Computed values

Q: What does r²SCAN+rVV10 give for the reaction O-H* + Si(nPr)Cl3 → O-Si(nPr)Cl2* + HCl (first ligand exchange) on amorphous SiO2 with 4.1 OH groups per square nanometer (surface cell area 1.45 nm²) (remark: one patch of a glass that a learned potential made)?
A: The lower bound on the transition state's imaginary frequency is 37 cm-1.